Simulation summary

## AuLu$_2$NaO$_4$ in P-3m1
r2SCAN results
computed band gap: 2.88 eV

## BaAg2O4 in I41/a
HSE06 results
computed band gap: 2.47 eV

## BiLiS$_2$ in P-3m1
G0W0 with spin-orbit coupling results
computed band gap: 1.40 eV

## Tl$_2$Se$_3$Cl$_2$ in C2
G0W0 with spin-orbit coupling results
computed band gap: 2.62 eV

## strontium zinc oxysulfide in P6$_3$mc
r2SCAN results
computed band gap: 3.13 eV

## anti-Ruddlesden–Popper Bi$_2$Ca$_4$O
DD-r2SCANH with spin-orbit coupling results
computed band gap: 1.15 eV

## PtFeP$_6$ in C2/m
r2SCAN results
computed band gap: 0.00 eV

## UOBr$_4$ in I4/m
HSE06 results
computed band gap: 2.22 eV